Computed values

Within LAK + a Boltzmann-Landauer line model, a polycrystalline L12 Al3Sc interconnect line with a 1 nm nonconducting liner (trench twice as deep as wide, 295 K, diffuse walls, grain length a third of the conductor's width) (remark: not checked against measurements; some of the line model's inputs missed their lab checks; the grain boundaries' resistance may depend on the cell) is found to have a resistance per length (12 nm wide trench) of 3120 Ω/μm.
a polycrystalline fluorite CoSi2 interconnect line with a 1 nm nonconducting liner (trench twice as deep as wide, 295 K, diffuse walls, grain length a third of the conductor's width) was studied in LAK + a Boltzmann-Landauer line model (remark: not checked against measurements; some of the line model's inputs missed their lab checks; the grain boundaries' resistance may not be converged; a grain boundary is taken without spin, though a magnetic state lies lower; the grain boundaries' resistance may depend on the cell), where its resistance per length (12 nm wide trench) equals 3940 Ω/μm.
Within r²SCAN + a Boltzmann-Landauer line model, a polycrystalline fcc Ag interconnect line with a 1 nm nonconducting liner (trench twice as deep as wide, 295 K, diffuse walls, grain length three times the conductor's width) (remark: not checked against measurements; some of the line model's inputs missed their lab checks; the grain boundaries' resistance may not be converged; the grain boundaries' resistance may depend on the cell) is found to have a resistance per length (12 nm wide trench) of 356 Ω/μm.
a polycrystalline fluorite NiSi2 interconnect line with no liner (trench twice as deep as wide, 295 K, diffuse (p = 0) walls, grain length equal to conductor width) was studied in PBEsol + a Boltzmann-Landauer line model (remark: not checked against measurements; some of the line model's inputs missed their lab checks; the grain boundaries' resistance may not be converged), where its resistance per length (8 nm wide trench) equals 4980 Ω/μm, its resistance per length (10 nm wide trench) equals 2650 Ω/μm, its resistance per length (15 nm wide trench) equals 865 Ω/μm, its resistance per length (20 nm wide trench) equals 398 Ω/μm and its resistance per length (50 nm wide trench) equals 38.3 Ω/μm.
a polycrystalline bcc Mo interconnect line with a 1 nm nonconducting liner (trench twice as deep as wide, 295 K, diffuse (p = 0) walls, grain length equal to conductor width) was studied in LAK + a Boltzmann-Landauer line model (remark: not checked against measurements; some of the line model's inputs missed their lab checks; the grain boundaries' resistance may not be converged), where its resistance per length (8 nm wide trench) equals 3410 Ω/μm, its resistance per length (10 nm wide trench) equals 1630 Ω/μm, its resistance per length (15 nm wide trench) equals 470 Ω/μm, its resistance per length (20 nm wide trench) equals 208 Ω/μm, its resistance per length (50 nm wide trench) equals 19.8 Ω/μm and its resistance per length (12 nm wide trench) equals 918 Ω/μm.
a polycrystalline CsCl-type RuAl interconnect line with no liner (trench twice as deep as wide, 295 K, diffuse (p = 0) walls, grain length equal to conductor width) was studied in LAK + a Boltzmann-Landauer line model (remark: not checked against measurements; some of the line model's inputs missed their lab checks; the grain boundaries' resistance may not be converged; a grain boundary is taken without spin, though a magnetic state lies lower; another form of a grain boundary would change it), where its resistance per length (8 nm wide trench) equals 2600 Ω/μm, its resistance per length (10 nm wide trench) equals 1410 Ω/μm, its resistance per length (15 nm wide trench) equals 475 Ω/μm, its resistance per length (20 nm wide trench) equals 225 Ω/μm and its resistance per length (50 nm wide trench) equals 23.8 Ω/μm.
an fcc polycrystalline Cu interconnect with a 1 nm dielectric liner (trench twice as deep as wide, 295 K, diffuse walls, no grain boundaries) was studied in PBEsol + a Boltzmann-Landauer line model (remark: not checked against measurements; some of the line model's inputs missed their lab checks), where its resistance per length (12 nm wide trench) equals 266 Ω/μm.
Within PBEsol + spin-orbit coupling + a Boltzmann-Landauer line model, an fcc polycrystalline Au interconnect with a 2 nm dielectric liner (trench twice as deep as wide, 295 K, diffuse (p = 0) walls, grain length equal to conductor width) (remark: not checked against measurements; some of the line model's inputs missed their lab checks; the grain boundaries' resistance may not be converged; the grain boundaries' resistance may depend on the cell) is found to have a resistance per length (10 nm wide trench) of 1510 Ω/μm, a resistance per length (15 nm wide trench) of 339 Ω/μm, a resistance per length (20 nm wide trench) of 134 Ω/μm and a resistance per length (50 nm wide trench) of 10.3 Ω/μm.